Calculated properties

Q: What does r2SCAN+rVV10 give for La2RhAs in R-3m?
A: The magnetization M is 0.00 μ_B/atom.

Task: estimate the r2SCAN meta-GGA result for LiMg2B4 in Immm.
Answer: magnetization M 0.00 μ_B/atom